Calculations on a N atom occupying an O lattice site in Cs1 Ir1 O4 Rb2 in #119 (on 1 of 16 sublattice sites) with evGW0@r2SCAN yield a theoretical largest eigenvalue gap in the neighborhood of the Fermi level of 2.588 eV and a theoretical energy gap between occupied and unoccupied states of 2.588 eV.
Calculations on a Nb atom occupying a Sc lattice site in C1 Mn2 Sc2 Si2 in #139 (on 1 of 10 sublattice sites) with r²SCAN (remark: doubtful: the cells may be in different spin or electronic states, so their differences needn't come from the stated change) yield a substitution energy E<sub>sub</sub> of 0.27 eV.
Calculations on a neutral Cl interstitial in As1 Cu3 S4 in #215 (relative to the pure elements, supercell of 32 atoms) with HSE (remark: doubtful: it includes the strain energy of another functional's geometry) yield a ΔE<sub>f</sub> of 1.56 eV.
Calculations on the (100) Sb2 Ti1 Zr1 surface in #4 (11.0 Å thick layer) with MS-PBEl yield a DOS within ~0.2 eV of E<sub>F</sub> of 0.608 states/eV per atom.
Calculations on the (100) Cr4 Mo1 surface in #87 (16.1 Å thick layer) with HSE yield a theoretical bandgap of 0.00 eV.
With r²SCAN, we obtain for the (110) surface of Ca2Nb2O7 in C2/m (16.4 Å film) an ionization energy of 6.93 eV.
With MS1, we obtain for B2 V3 in #127 a DOS within ~0.4 eV of E<sub>F</sub> of 0.369 states/eV per atom.
Calculations on the (001) surface of MgInBr3 in Pnma (15.1 Å film) with DFT-LDA yield an ionization energy of 6.09 eV.